Simulation summary

- β-BiFeO3 (Pnma): r2SCAN+U net magnetic moment per magnetic atom with unconstrained spin directions 0.00 μ_B
- VMo3 (Fm-3m, no. 225): r2SCAN+DMFT at 600 K with a fixed double counting, paramagnetic calculated paramagnetic-phase band gap from dynamical mean-field theory 0.0 eV, effective mass enhancement from dynamical mean-field theory 1.10, DMFT electronic specific heat coefficient per formula unit 5.2 mJ/(mol K²), DMFT instantaneous local magnetic moment 1.781 μ_B, long-time μ_loc (DMFT) 0.07 μ_B
- Zr2ZnN (P63/mmc, no. 194): r2SCAN mass density 6.67 g cm⁻³, energy relative to competing phases 113 meV per atom, cohesive energy Ec 5.47 eV per atom, density of states at the Fermi level 0.38 per eV per atom
- Mn5Co2 (C2/m, no. 12): r2SCAN magnetic moment per atom 0.00 μ_B/atom
- Li2SnS3 (C2/c, no. 15): HSE06 calculated bandgap energy 2.30 eV; vs experiment: band gap = 2.38 eV (monoclinic)
- Zn2(BO3)(OH) (P21): r2SCAN V/N 11.8 Å^3/atom
- YMnB (P4/nmm, no. 129): r2SCAN mass density 5.11 g cm⁻³, energy relative to competing phases 50 meV per atom, cohesive energy Ec 4.83 eV per atom, density of states at the Fermi level 0.53 per eV per atom
- selenium diiodide (P42/mnm, no. 136): optB86b-vdW formation energy from the elements 0.11 eV per atom